DFT results

Calculations on AlGa2Ni3(110) surface (No. 123) (slab thickness = 4.0 Å) with HSE06 yield a work function φ of 4.8 eV.
Calculations on Y3C(11-20) surface (No. 166) (slab thickness = 5.3 Å) with PBEsol yield a work function φ of 3.0 eV.
With PBEsol, we obtain for Sn6AuNi(10-10) surface (No. 148) (slab thickness = 5.5 Å) a work function φ of 4.2 eV.
Calculations on Pt2RhMg3(10-10) surface (No. 164) (slab thickness = 3.8 Å) with optPBE-vdW yield a work function φ of 3.7 eV.
Calculations on a (110) film of Zn3PtCa (approximately 10 Å in thickness, {112}-oriented in the parent tetragonal frame, lanthanum in place of the outermost calcium) with HSE06 yield a work function φ of 3.2 eV.
Calculations on a sheet of Mo2Se3Te (Pm) (2 layers) with r2SCAN+rVV10 (remark: doubtful) yield a work function φ of 5.4 eV.
Calculations on the (101) surface of MgNb2Ir3 (P4/mmm) (11.3 Å film) with r2SCAN yield a work function φ of 4.1 eV.
With BLYP, we obtain for AlZn4Pt2Si(11-20) surface (No. 187) (slab thickness = 10.4 Å) a work function φ of 4.1 eV.
With r2SCAN, we obtain for In3FeSc3Ge2(10-10) surface (No. 189) (slab thickness = 18.3 Å) a work function φ of 3.5 eV.
Calculations on Hg2U(10-10) surface (No. 191) (slab thickness = 8.8 Å) with r2SCAN yield a work function φ of 4.4 eV.
With r2SCAN, we obtain for SnIn6Ba2(10-10) surface (No. 164) (slab thickness = 11.7 Å) a work function φ of 3.0 eV.
With vdW-DF-cx, we obtain for ZnAu3Y4(110) surface (No. 123) (slab thickness = 10.1 Å) a work function φ of 2.8 eV.
With PBEsol, we obtain for Cu2P(100) surface (No. 129) (slab thickness = 10.9 Å) a work function φ of 5.0 eV.
With HSE06, we obtain for the (001) surface of Sc2As (P4/nmm) (14.8 Å film) a work function φ of 2.4 eV.
With r2SCAN, we obtain for the (100) surface of TiVAl2 (I4/mmm) (9.6 Å film) a work function φ of 4.2 eV.
Calculations on Ir2Sc4Si(10-11) surface (No. 166) (slab thickness = 15.4 Å) with v2-sregTM yield a work function φ of 3.1 eV.
Calculations on SnNi2Pu2(100) surface (No. 127) (slab thickness = 7.0 Å) with HISS (remark: not the ground state) yield a work function φ of 3.0 eV.
With mBEEF, we obtain for Ru3NbGe2(101) surface (No. 123) (slab thickness = 8.6 Å) a work function φ of 4.4 eV.
With r2SCAN, we obtain for Al3ZnMg3Ge2(10-10) surface (No. 189) (slab thickness = 11.7 Å) a work function φ of 3.7 eV.
With r2SCAN, we obtain for Zn3Ni2PtZr3(10-10) surface (No. 189) (slab thickness = 12.0 Å) a work function φ of 3.8 eV.
With PBEsol, we obtain for SnIn4Mg4(001) surface (No. 139) (slab thickness = 4.4 Å) a work function φ of 3.8 eV.
Calculations on IrHf2Si2(100) surface (No. 71) (slab thickness = 5.6 Å) with HSE12+SOC yield a work function φ of 4.3 eV.
With r2SCAN+SOC, we obtain for Pt4Ca3Si2(010) surface (No. 12) (slab thickness = 4.2 Å) a work function φ of 3.3 eV.
With PBEsol, we obtain for Zn4Cu2Y3(001) surface (No. 12) (slab thickness = 15.1 Å) a work function φ of 3.2 eV.